At the GGA-PBEsol level, the (105) surface of Ni2Ir2Pt [I4/mmm] (no spin) shows a work function of 5.50 eV.
At the r²SCAN level, Au$_{2}$SnSb [Pmmn, #59] shows an energy of formation of -0.06 eV/atom.
At the r2SCAN+U level, Ag2BiNi2V2O8(AsO4) [I41/acd] shows a net moment of 0.00 μB/atom.
According to r²SCAN, LaSb$_{3}$Te$_{7}$Se$_{2}$ [R3m, #160] has a volume of 34.0 Å³/atom.
At the r²SCAN level, HfZrRuPtSnTe(010) [Pmm2, #25] shows a surface energy of 1.65 J/m2.
At the r2SCANh level, Bi$_{8}$Zr$_{3}$Ti$_{5}$O$_{28}$ [P1, #1] shows an electronic permittivity of 5.41, a lowest optical vibration at Γ of 32 cm⁻¹ and a highest vibration at Γ, with the longitudinal shift of 810 cm⁻¹.
According to r²SCAN, Ni$_{3}$InGa$_{2}$ [P6/mmm, #191] has an energy of formation of -0.32 eV/atom.
At the HSE06, on the structure from r2SCAN+rVV10 level, RhPS [P2$_{1}$3, #198] shows an electronic permittivity in HSE06 of 13.77.
At the Boltzmann equation in PET-MAD, on a structure that the potential relaxed and DFT didn't level, BaNiO₃ (barium nickelate) [P6₃/mmc, No. 194] (temperature: 300) shows a share of the lattice thermal conductivity that is tunnelling between modes at 300 K by the Boltzmann equation in a learned potential of 0.80 %, a share of the heat-carrying phonons' scattering that is by four-phonon collisions at 300 K by the Boltzmann equation in a learned potential of 11.1 %, a free path beyond which half of the heat is carried at 300 K by the Boltzmann equation in a learned potential of 26.2 nm, a lattice thermal conductivity along a at 300 K by the Boltzmann equation in a learned potential of 3.19 W/(m K), a lattice thermal conductivity along b at 300 K by the Boltzmann equation in a learned potential of 3.19 W/(m K) and a lattice thermal conductivity along c at 300 K by the Boltzmann equation in a learned potential of 43.35 W/(m K).
According to r2SCAN+rVV10, PbTe$_{3}$(111) [P4/mmm, #123] has a surface energy of 0.33 J/m2.
At the r²SCAN level, Ti$_{3}$InO(001) [Cmcm, #63] shows a surface energy of 1.68 J/m2.
At the r2SCAN+U level, TlCuO [I4$_{1}$/a, #88] shows a density of 7.98 g/cm³ and an energy above competing phases of 27 meV/atom.
According to r²SCAN, Ti$_{3}$GaC [Pm-3m, #221] has a net moment of 0.00 μB/atom.
According to r²SCAN, the (311) surface of Zr2Co6B [Fm-3m] has a surface energy of 2.57 J/m2.
According to r²SCAN, TlAsO$_{3}$(10-1) [P2$_{1}$/c, #14] has a surface energy of 0.17 J/m2.
At the Meep, on r2SCAN+rVV10 with the gap of HSE06 level, 3R-MoS2 [R3m] shows a wire-grid extinction ratio at 365 nm of 52.7 dB and a wire-grid transmittance at 365 nm of 59 %.
At the DD-r2SCANH with spin-orbit coupling level, ThVO$_{4}$Cl [C2/m, #12] shows an excess of the least direct gap over the band gap by DD-r2SCANH of 0.23 eV.
At the Boltzmann equation in the hybrid HSE06 level, KCaWReO$_{8}$ [P2/c, #13] (temperature: 300) shows a mean lattice thermal conductivity in HSE06 at 300 K of 0.91 W/(m K), a lattice thermal conductivity in its worst direction at 300 K by the Boltzmann equation in HSE06 of 0.54 W/(m K), a ratio of the best direction's lattice thermal conductivity to the worst's at 300 K by the Boltzmann equation in HSE06 of 2.21, a mean width of the phonons, as a share of their frequency, at 300 K by the Boltzmann equation in HSE06 of 5.53 % and a share of the lattice thermal conductivity that is tunnelling between modes at 300 K by the Boltzmann equation in HSE06 of 34.29 %.
According to r²SCAN, LaTa$_{3}$O$_{6}$ [P6$_{3}$22, #182] has an energy of formation of -2.96 eV/atom.
According to Boltzmann equation in r2SCAN, BeB$_{2}$O$_{4}$ [Cc, #9] has a share of the lattice thermal conductivity that is tunnelling between modes at 300 K by the Boltzmann equation in r2SCAN of 0.60 %, a ratio of the best direction's lattice thermal conductivity to the worst's at 300 K by the Boltzmann equation in r2SCAN of 1.26, a lattice thermal conductivity in its worst direction at 300 K by the Boltzmann equation in r2SCAN of 77.41 W/(m K), a mean width of the phonons, as a share of their frequency, at 300 K by the Boltzmann equation in r2SCAN of 0.25 % and a mean lattice thermal conductivity at 300 K by the Boltzmann equation in r2SCAN of 85.19 W/(m K).
At the r²SCAN level, CoAlSi [Aea2, #41] shows a net moment of 0.00 μB/atom.
According to r2SCAN+rVV10, MgCdTe2 [P-4m2] has a volume of 34.0 Å³/atom.
At the HSE06+D3 level, BaAgCuSiTe$_{4}$ [I-4, #82] shows a volume of 28.8 Å³/atom.
According to Boltzmann equation in r2SCAN, YAl(BO$_{3}$)$_{2}$ [R-3, #148] (temperature: 300, grain: 20) has a mean lattice thermal conductivity at 300 K by the Boltzmann equation in r2SCAN of 11.63 W/(m K), a lattice thermal conductivity in its worst direction at 300 K by the Boltzmann equation in r2SCAN of 9.82 W/(m K), a ratio of the best direction's lattice thermal conductivity to the worst's at 300 K by the Boltzmann equation in r2SCAN of 1.28, a mean width of the phonons, as a share of their frequency, at 300 K by the Boltzmann equation in r2SCAN of 1.33 %, a share of the lattice thermal conductivity that is tunnelling between modes at 300 K by the Boltzmann equation in r2SCAN of 3.21 % and a mean lattice thermal conductivity in r2SCAN at 300 K in grains of 20 nm of 4.8 W/(m K).
At the r²SCAN level, BaW$_{6}$Br$_{3}$Cl$_{11}$ [P31c, #159] shows a volume of 29.5 Å³/atom.
According to HSE, CoSbSe [Pca2$_{1}$, #29] has a calculated band gap of 1.16 eV.
At the r²SCAN level, MgIr2S4 [Fd-3m] shows an energy of formation of -0.81 eV/atom.
At the GGA-PBEsol level, MnBe$_{3}$(110) [Pm-3m, #221] shows a surface energy of 3.07 J/m2.
At the r²SCAN level, TaRe$_{2}$Mn [Fm-3m, #225] shows a largest atomic moment of 3.17 μB, a magnetisation of 0.43 T, a size of the spin polarisation at Fermi level of 63 % and a lead of parallel spins over the best other order of 43 meV per magnetic atom.
At the r²SCAN level, the (010) surface of Na4MgGa10Ge(N3)4N12 [Cmc21] shows a surface energy of 0.20 J/m2.
At the r2SCAN+rVV10 level, Sn4Bi3 [I-43d] shows a shear modulus of 10 GPa and a Young's modulus of 29 GPa.
According to r²SCAN, YPtSb [F-43m, #216] has a net moment of 0.00 μB/atom.